First-principles data

DFT (PBEsol) gives the (100) surface of Hg2MgS2Se (I-4m2) (6.3 Å film) a surface energy γ of 0.37 J m⁻².
r2SCAN meta-GGA predicts that the (001) surface of RhCo (C2/m) (7.9 Å film) (remark: doubtful: it includes the strain energy of another functional's geometry) has a surface energy γ of 2.33 J m⁻².
PET-OMat-S (machine-learned potential) predicts that Sr2MoCrO6 (P4/mmm) (remark: not the ground state) has a volume per atom of 12.7 Å^3/atom.
PET-OMat-S+D3(BJ) (machine-learned potential) gives ordered Sn0.75Ge0.25S2 (I-42m, tetragonal) a volume per atom of 24.4 Å^3/atom.
PET-OMat-S (machine-learned potential) predicts that the (11-20) surface of CoNi2Si6 (P-3m1) (7.6 Å film) has a surface energy γ of 1.37 J m⁻².
DFT (PBEsol) gives ordered Si0.5Ge0.2Sn0.3 (Cm, monoclinic) an a-axis length of 21.41 Å, a b lattice parameter of 4.078 Å, a lattice parameter c of 5.755 Å and a β (conventional cell) of 105.4 °.
PET-OMat-S (machine-learned potential) gives a sheet of In6Se3Te2S a mean 2D Young's modulus of 43.06 N/m.
Measurements on Al2O3 (phase not stated) find a formation enthalpy of -1669.8 kJ/mol (298 K). r2SCAN meta-GGA predicts that theta-Al2O3 has a formation energy of -3.29 eV/atom.
r2SCAN meta-GGA gives Ga substituting for Si (site 1 of 2) in Pt8GeSi3 (C2/m) (11.1% Ga) an a-axis length of 8.236 Å, a b lattice parameter of 11.26 Å, a lattice parameter c of 4.102 Å, a mean dopant-site bond length (CN = 8) of 2.528 Å and a relative variation of the volume per atom of 0.303 %.
DFT (PBEsol) predicts that HfZr2TiO8 (I-42m) has a static dielectric constant ε_0 of 38.4.
DFT-LDA gives a sheet of ZrSeS2 (Pm) (1 layer) (remark: doubtful: it includes the strain energy of another functional's geometry) a formation energy of -1.27 eV/atom.
As measured, BN (cubic, F-43m) has an electron affinity of -0.3 eV. r2SCAN+rVV10 gives a sheet of BN (P-6m2) (2 layers) (remark: doubtful) a CBM depth below vacuum of 1.02 eV.